Calculated properties

BN in Fmm2, +2.25% shear strain between [001] and [100] by TASK → calculated band gap 4.96 eV [lab value: unstrained BN (phase not stated): band gap = 6.4 eV (300 K, indirect)]
K2BaSrI6 in R3 by hybrid DFT (HSE06) → calculated band gap 5.09 eV